crystal, case, theory, result
otherwise H-passivated Si(001)-2×1 surface, "reaction SiH2Cl* + H* → SiH2* + HCl(g) (elimination from an adsorbed fragment; the group's Cl leaves with the other site's H, and its Si atom bonds to that site) at neighbouring atoms of two dimers in one row (Ge-SiH2Cl and Ge-H), A = 2.36 nm² per surface cell", r2SCAN+rVV10, Cl-H distance at the transition state (a bond that the reaction forms) 1.80 Å; Si-Ge distance at the transition state (a bond that the reaction forms) 2.84 Å; Si-Cl distance at the transition state (a bond that the reaction breaks) 2.67 Å; Ge-H distance at the transition state (a bond that the reaction breaks) 1.83 Å; lower bound on the transition state's imaginary frequency 599 cm-1
"Si(001)-(2×1):H with one Sn atom immediately below the reaction site, which is itself not part of the H coverage", "reaction Cl* + H* → HCl(g) (recombinative desorption) at neighbouring atoms of two dimers in one row (Si-Cl and Si-H), A = 2.36 nm² per surface cell", r2SCAN+rVV10, Cl-H distance at the transition state (a bond that the reaction forms) 1.37 Å; Si-H distance at the transition state (a bond that the reaction breaks) 2.16 Å; Si-Cl distance at the transition state (a bond that the reaction breaks) 3.40 Å; lower bound on the transition state's imaginary frequency 150 cm-1